ScPdSb (F-43m, No. 216), on the lattice of ScNiSb; DFT (PBE); hole effective mass m_h* harmonically averaged over directions 0.332 m0; VRH shear modulus G 60.87 GPa; VRH Young's modulus 163.6 GPa; C11 240.4 GPa; C12 141.6 GPa
ordered ZnSn0.5Si0.5O3 (R3, No. 146); MACE-MPA-0 (machine-learned potential); C11 287.8 GPa; C12 123.8 GPa; C13 51.73 GPa; C33 187.1 GPa; C44 4.69 GPa